DFT results

Calculations on alpha-Bi₂O₃ (P = 5 GPa) with DFT-PBEsol yield a lowest ω_opt(Γ) (< 0 if imaginary) of 43.55 cm⁻¹, an ε∞ (isotropic average) of 7.233 and a static refractive index n(0) averaged over directions of 2.689. In the lab, Bi2O3 (α, P21/c) at ambient pressure shows a refractive index of 2.43 (at 589 nm).
Calculations on YAlSbAsO8 (I-4m2) with MACE-MPA-0 (machine-learned potential) yield a lowest ω_opt(Γ) (< 0 if imaginary) of -208.1 cm⁻¹.